DFT results

When Ru at the Σ5 (210)[001] symmetric tilt grain boundary in bcc W (substituting for W, 1.11 solute atoms per nm²) is calculated with PBEsol+SOC + Landauer transport (remark: the same calculation in r2SCAN missed its lab check on pure metals' clean boundaries; may not be converged), the excess specific resistance relative to the clean boundary is -0.030 fΩ m², the RA is 1.56 fΩ m², the mean electron reflectivity is 55.2 % and the Landauer conductance per unit area is 0.3543 ×10¹⁵ S/m².

When W substituting for Ru at the Σ3 (111)[1-10] symmetric tilt grain boundary in CsCl-type RuAl (6.49 solute atoms per nm²) is calculated with LAK + Landauer transport (remark: the same calculation in r2SCAN missed its lab check on pure metals' clean boundaries; may not be converged), the excess specific resistance relative to the clean boundary is 1.67 fΩ m², the RA is 3.20 fΩ m², the mean electron reflectivity is 81.6 % and the Landauer conductance per unit area is 0.2554 ×10¹⁵ S/m².

When the ruthenium-containing [1-10] symmetric tilt boundary Σ11(113) in bcc molybdenum (on Mo sites, solute coverage 1.01 atoms/nm²) is calculated with r²SCAN + Landauer transport (remark: this method missed its lab check on pure metals' clean boundaries; may not be converged), the excess specific resistance relative to the clean boundary is 0.029 fΩ m², the RA is 0.886 fΩ m², the mean electron reflectivity is 51.9 % and the Landauer conductance per unit area is 0.5860 ×10¹⁵ S/m².

When the Mg impurity in the coherent twin boundary (Σ3 [1-10](111) symmetric tilt) of FCC Cu (on Cu sites, solute coverage 1.51 atoms/nm²) is calculated with PBEsol + Landauer transport (remark: the same calculation in r2SCAN missed its lab check on pure metals' clean boundaries; the solute hardly binds there; the solute's site lies off the boundary plane; may not be converged), the excess specific resistance relative to the clean boundary is 0.0057 fΩ m², the RA is 0.0323 fΩ m², the mean electron reflectivity is 3.48 % and the Landauer conductance per unit area is 1.076 ×10¹⁵ S/m².

We ran LAK + Landauer transport on Mg substituting for Ti at the (113) twin boundary in C54 TiSi2 (solute density 2.79 per nm², axis labels chosen so that a < b < c) (remark: the same calculation in r2SCAN missed its lab check on pure metals' clean boundaries; the solute changed the boundary's structure; may not be converged) and found that its excess specific resistance relative to the clean boundary is 0.55 fΩ m², its RA is 2.21 fΩ m², its mean electron reflectivity is 57.2 % and its Landauer conductance per unit area is 0.2588 ×10¹⁵ S/m².

We ran r²SCAN + Landauer transport on Ag substituting for Al at the Σ5 (310)[001] symmetric tilt grain boundary in θ-CuAl2 (areal solute density 2.2 atoms/nm²) (remark: this method missed its lab check on pure metals' clean boundaries; may include another fault beside the boundary; may not be converged) and found that its excess specific resistance relative to the clean boundary is 0.117 fΩ m², its RA is 0.619 fΩ m², its mean electron reflectivity is 36.4 % and its Landauer conductance per unit area is 0.5882 ×10¹⁵ S/m².

We ran r²SCAN + Landauer transport on S at the (11-24)[1-100] symmetric tilt grain boundary in hcp Ru (interstitial solute, N/A = 1.55 nm⁻²) (remark: this method missed its lab check on pure metals' clean boundaries; may not be converged) and found that its excess specific resistance relative to the clean boundary is -0.074 fΩ m², its RA is 0.668 fΩ m², its mean electron reflectivity is 54.1 % and its Landauer conductance per unit area is 0.8097 ×10¹⁵ S/m².

When NiAl (CsCl-type) Σ7(321)[-111] STGB with Co substituted for Ni (areal solute density 1.09 atoms/nm²) is calculated with LDA + Landauer transport (remark: the same calculation in r2SCAN missed its lab check on pure metals' clean boundaries; what a magnetic solute adds depends strongly on the functional; the functionals differ on the solute's moment; may not be converged; its magnetic state is unsure), the excess specific resistance relative to the clean boundary is 0.061 fΩ m², the RA is 0.755 fΩ m², the mean electron reflectivity is 44.2 % and the Landauer conductance per unit area is 0.5858 ×10¹⁵ S/m².

When Mg at the Σ11 (113)[1-10] symmetric tilt grain boundary in fcc Rh (substituting for Rh, 1.19 solute atoms per nm²) is calculated with PBEsol + Landauer transport (remark: the same calculation in r2SCAN missed its lab check on pure metals' clean boundaries; may not be converged), the excess specific resistance relative to the clean boundary is 0.067 fΩ m², the RA is 0.268 fΩ m², the mean electron reflectivity is 38.7 % and the Landauer conductance per unit area is 1.441 ×10¹⁵ S/m².

We ran r²SCAN + Landauer transport on Cu at the Σ3 (112)[1-10] symmetric tilt grain boundary in fcc Al (substituting for Al, 5.12 solute atoms per nm²) (remark: this method missed its lab check on pure metals' clean boundaries; may not be converged) and found that its excess specific resistance relative to the clean boundary is 0.073 fΩ m², its RA is 0.411 fΩ m², its mean electron reflectivity is 36.8 % and its Landauer conductance per unit area is 0.8941 ×10¹⁵ S/m².

We ran PBEsol + Landauer transport on Cu at the (114)[1-10] Σ9 STGB of fcc Ir (on Ir sites, solute coverage 3.19 atoms/nm²) (remark: the same calculation in r2SCAN missed its lab check on pure metals' clean boundaries; a lower structure may exist; may not be converged) and found that its excess specific resistance relative to the clean boundary is 0.045 fΩ m², its RA is 0.588 fΩ m², its mean electron reflectivity is 54.8 % and its Landauer conductance per unit area is 0.9326 ×10¹⁵ S/m².

When Ti substituting for Ni at the (011) twin boundary in MnP-type NiSi (3.01 solute atoms per nm²) is calculated with LAK + Landauer transport (remark: the same calculation in r2SCAN missed its lab check on pure metals' clean boundaries; the functionals differ widely on the added resistance; may not be converged), the excess specific resistance relative to the clean boundary is -0.22 fΩ m², the RA is 1.66 fΩ m², the mean electron reflectivity is 48.2 % and the Landauer conductance per unit area is 0.2899 ×10¹⁵ S/m².

We ran LAK + Landauer transport on Mg substituting for Al at the Σ11 (113)[1-10] symmetric tilt grain boundary in L12 Al3Sc (0.9 solute atoms per nm²) (remark: the same calculation in r2SCAN missed its lab check on pure metals' clean boundaries; may not be converged) and found that its excess specific resistance relative to the clean boundary is -0.030 fΩ m², its RA is 1.75 fΩ m², its mean electron reflectivity is 49.9 % and its Landauer conductance per unit area is 0.2860 ×10¹⁵ S/m².

When Mn_Si substitutional defect at the Σ9 (221)/[1-10] symmetric tilt GB in fluorite CoSi2 (areal solute density 0.79 atoms/nm²) is calculated with LDA + Landauer transport (remark: the same calculation in r2SCAN missed its lab check on pure metals' clean boundaries; what a magnetic solute adds depends strongly on the functional; the functionals differ on the solute's moment; may not be converged; its magnetic state is unsure), the excess specific resistance relative to the clean boundary is 0.77 fΩ m², the RA is 2.65 fΩ m², the mean electron reflectivity is 68.5 % and the Landauer conductance per unit area is 0.2589 ×10¹⁵ S/m².